{"compound": "gallium zinc oxide (amorphous, 1 Ga per 5 Zn)", "system": "O atom (bonded to 4 Zn; 3.75 Å from the defect) at interstitial H (charge -1; as H on metal; nearest metals Zn at 1.8 Å, Zn at 1.8 Å, Zn at 2.6 Å, Zn at 2.8 Å and Zn at 2.8 Å)", "method": "r2SCAN", "remark": "such values missed their lab check; a learned potential made the glass; usually not the lowest form at this charge; the sign means little, as η is near 1", "¹⁷O quadrupole coupling C_Q (eQV_zz/h) [MHz]": 1.20, "η (EFG)": 0.96}
{"compound": "indium zinc oxide (amorphous, 1 In per 2 Zn)", "system": "O atom (bonded to 1 In and 3 Zn at 1.94 to 2.36 Å), defect-free quenched configuration #5", "method": "r2SCAN with semicore states", "remark": "such values missed their lab check; a learned potential made the glass", "¹⁷O quadrupole coupling C_Q (eQV_zz/h) [MHz]": 1.67}
{"compound": "indium gallium oxide (amorphous, 1 In per 5 Ga)", "system": "O atom (bonded to 3 Ga at 1.83 to 2.04 Å) (the lower in coupling of 2 such), defect-free quenched configuration #3", "method": "r2SCAN with semicore states", "remark": "such values missed their lab check; a learned potential made the glass", "¹⁷O quadrupole coupling C_Q (eQV_zz/h) [MHz]": 5.52}
{"compound": "glassy In2O3", "system": "O atom (bonded to 3 In; 3.33 Å from the defect) at interstitial H (charge +1; as a hydroxyl; nearest metals In at 2.4 Å, In at 2.7 Å, In at 2.7 Å, In at 2.8 Å and In at 2.8 Å)", "method": "HSE06 on r2SCAN geometries", "remark": "such values missed their lab check; a learned potential made the glass", "¹⁷O quadrupole coupling C_Q (eQV_zz/h) [MHz]": 4.80}
{"compound": "amorphous 2:1:3 indium-gallium-zinc oxide", "system": "O atom (bonded to 1 In and 4 Zn; 2.88 Å from the defect) at interstitial H (charge +1; as a hydroxyl; nearest metals In at 2.5 Å, In at 2.6 Å, Ga at 2.6 Å, Zn at 2.7 Å and In at 2.7 Å)", "method": "r2SCAN", "remark": "such values missed their lab check; a learned potential made the glass", "¹⁷O quadrupole coupling C_Q (eQV_zz/h) [MHz]": -1.49, "η (EFG)": 0.74}
{"compound": "amorphous 1:3:2 indium-gallium-zinc oxide", "system": "O atom (bonded to 1 Ga and 3 Zn at 1.87 to 2.15 Å), defect-free quenched configuration #6", "method": "r2SCAN with semicore states", "remark": "such values missed their lab check; a learned potential made the glass", "¹⁷O quadrupole coupling C_Q (eQV_zz/h) [MHz]": 2.61}
{"compound": "amorphous 2:3:1 indium-gallium-zinc oxide", "system": "O atom (bonded to 1 In and 2 Ga; 3.02 Å from the defect) at an O vacancy holding two H (charge +2; as one H on metal and a hydroxyl; the missing O was bonded to 1 In and 2 Ga; nearest metals Ga at 1.8 Å, In at 2.2 Å, Ga at 2.5 Å, Ga at 3.4 Å and Ga at 3.8 Å)", "method": "HSE06 on r2SCAN geometries", "remark": "such values missed their lab check; a learned potential made the glass", "¹⁷O quadrupole coupling C_Q (eQV_zz/h) [MHz]": 6.16}
{"compound": "amorphous In-Ga oxide (In:Ga = 1:2)", "system": "O atom (bonded to 1 In and 2 Ga; 2.67 Å from the defect) at an O vacancy (charge 0; the missing O was bonded to 3 Ga; nearest metals Ga at 1.4 Å, Ga at 1.6 Å, Ga at 2.3 Å, In at 3.2 Å and In at 3.7 Å)", "method": "r2SCAN", "remark": "such values missed their lab check; a learned potential made the glass; includes a lasting rearrangement of the glass", "¹⁷O quadrupole coupling C_Q (eQV_zz/h) [MHz]": 5.26, "η (EFG)": 0.82}
{"compound": "indium zinc oxide (amorphous, 5 In per 1 Zn)", "system": "O atom (bonded to 2 In and 2 Zn; 3.15 Å from the defect) at interstitial H (charge +1; as a hydroxyl; nearest metals Zn at 2.4 Å, In at 2.6 Å, Zn at 2.7 Å, In at 2.7 Å and In at 2.8 Å)", "method": "HSE06 on r2SCAN geometries", "remark": "such values missed their lab check; a learned potential made the glass; the sign means little, as η is near 1", "¹⁷O quadrupole coupling C_Q (eQV_zz/h) [MHz]": 2.79}
{"compound": "indium gallium oxide (amorphous, 2 In per 1 Ga)", "system": "O atom (bonded to 2 In and 1 Ga; 2.64 Å from the defect) at an O vacancy (charge +2; the missing O was bonded to 2 In and 2 Ga; nearest metals Ga at 2.3 Å, Ga at 2.3 Å, In at 2.4 Å, In at 2.4 Å and In at 3.6 Å)", "method": "HSE06 on r2SCAN geometries", "remark": "such values missed their lab check; a learned potential made the glass", "¹⁷O quadrupole coupling C_Q (eQV_zz/h) [MHz]": 6.18}
{"compound": "indium zinc oxide (amorphous, 1 In per 5 Zn)", "system": "O atom (of a hydroxyl; neighbours Zn at 2.07 Å (which has 4 O), In at 2.15 Å (5 O), In at 2.35 Å (6 O); H at 0.995 Å; 0.99 Å from the defect) at an O vacancy holding two H (charge +2; as one H on metal and a hydroxyl; the missing O was bonded to 2 In and 2 Zn; nearest metals Zn at 1.8 Å, In at 2.4 Å, In at 2.4 Å, Zn at 2.8 Å and Zn at 3.6 Å)", "method": "HSE06 on r2SCAN geometries", "remark": "such values missed their lab check; a learned potential made the glass", "¹⁷O quadrupole coupling C_Q (eQV_zz/h) [MHz]": -4.45, "η (EFG)": 0.74}
{"compound": "amorphous 1:2:1 indium-gallium-zinc oxide", "system": "O atom (bonded to 2 Ga and 1 Zn; to 2 Ga and 2 Zn without the defect; 1.80 Å from the defect) at an O vacancy holding two H (charge +2; as one H on metal and a hydroxyl; the missing O was bonded to 2 Ga and 1 Zn; nearest metals Ga at 1.6 Å, Zn at 2.7 Å, Ga at 2.8 Å, Ga at 2.8 Å and Ga at 3.1 Å)", "method": "HSE06 on r2SCAN geometries", "remark": "such values missed their lab check; a learned potential made the glass; the sign means little, as η is near 1", "¹⁷O quadrupole coupling C_Q (eQV_zz/h) [MHz]": -3.68}